AgCuFeO4 in C2/m / r2SCAN+U / energy above the hull (EAH) 115 meV per atom / mass density 5.91 g/cc
La4Ag2Au3 in C2/m, #12 / r²SCAN / absorption cross section per unit volume of a small sphere in water from 400 to 700 nm 28 μm²/μm³ / absorption cross section per unit volume of a small sphere in water from 700 to 1350 nm 4.8 μm²/μm³
RbTlCu2Se2 in Cmcm / r2SCAN+rVV10 / calculated smallest direct gap 1.21 eV / calculated E_g^SOC 0.81 eV
CsYMnS3 in Cmcm, #63 / r2SCAN+rVV10 / spacing between the uppermost valence band and the next one of like spin 0.00 eV
La4AgN2 in Cmcm, #63 / r²SCAN / mean atomic volume 24.1 Å^3/atom
BaIrGe in P213, #198, 193Ir nuclear gamma resonance (NGR) spectrum / r²SCAN / iridium isomer shift referenced to metallic iridium 1.12 mm/s
Tl4UPu3S8 in R-3m, #166 / r2SCAN+rVV10 / energy above the hull (EAH) 18 meV per atom / cohesive energy 4.67 eV/atom / mass density 7.88 g/cc / E_form (SOC) -1.417 eV/atom
Cu3CrSe4 in P-43m, #215 / r²SCAN / magnetization 0.067 T / DOS spin polarization at E_F 97 %